compound & symmetry & case & theory & result \\
\hline
TiSc$_2$Te$_4$ & #65 & on the lattice of Sc2HfTe4 & DFT (PBEsol) & DOS near E$_F$ (about ±0.2 eV) 0.644 states/eV per atom; spin polarisation near the Fermi level 44.42 %; largest single-site spin moment (m$_{max}$) 0.820 Bohr magnetons \\
CuV$_2$ZrN & #123 & - & HSE06 hybrid DFT & DOS near E$_F$ (about ±0.2 eV) 0.400 states/eV per atom; elastic stiffness c11 255.4 GPa; elastic stiffness c12 317.2 GPa; elastic stiffness c13 65.78 GPa; elastic stiffness c33 423.0 GPa; elastic stiffness c44 35.69 GPa \\